Compound & Symmetry & Case & Theory & Remark & Result \\
\hline
Mo$_{6}$PtAl & Pm-3, #200 & In on the Al site, sublattice concentration 1/4 & PBEsol & - & electronic DOS in a window of about ±0.4 eV centered on the Fermi energy 0.661 states/eV per atom \\
WMoS$_{2}$Se$_{2}$ & Cm, #8 & - & PBE+D3(BJ) & - & hole effective mass (harmonic mean over directions) 0.788 m_e \\
Ta$_{2}$CrWN$_{4}$ & Pm, #6 & - & PBE & - & electronic DOS in a window of about ±0.4 eV centered on the Fermi energy 0.404 states/eV per atom; spin polarization near E$_{F}$ 59.94 %; maximum site-projected spin moment 1.634 μ_B \\
InGaN$_{2}$ & P-4m2, #115 & Eu on the In site, -0.5% biaxial strain in the (001) plane (indexed on the ordered cell), 25% Eu doping & r²SCAN & - & net spin magnetic moment per cell 6 μ_B; maximum site-projected spin moment 5.992 μ_B \\
WSeTe & P-6m2, #187 & I on the Se site, sublattice concentration 1/8 & PBE+D3(BJ) & - & calculated widest gap in the density of states around E$_{F}$ 0.427 eV; calculated E$_{gap}$ (HOMO-LUMO) 0.000 eV \\
GaAlNP & P3m1 & neutral N vacancy (next to 4 Al), under -1% of biaxial strain in the (0001) plane (on the ordered crystal's own axes), 32-atom cell & PBE & doubtful & net spin magnetic moment per cell 0.313 μ_B; maximum site-projected spin moment 0.054 μ_B \\
antimony(III) telluride (Sb$_{2}$Te$_{3}$) & Pnma, #62 & atomically thin sheet, thickness of 2 layers & HSE06@PBE & - & electron affinity χ 3.90 eV \\
InGa$_{2}$Sb$_{3}$ & I-4m2, #119 & - & PET-MAD-S 1.6 (machine-learned potential) & - & single-crystal elastic constant C44 33.51 GPa; Poisson's ratio from the Hill-averaged bulk and shear moduli 0.264; theoretical Vickers hardness (H$_{v}$, empirical model) 3.843 GPa; polycrystalline longitudinal sound velocity 3.781 km/s; transverse sound velocity v$_{t}$ of the polycrystalline aggregate 2.142 km/s; θ$_{D}$ from elastic constants 225.9 K \\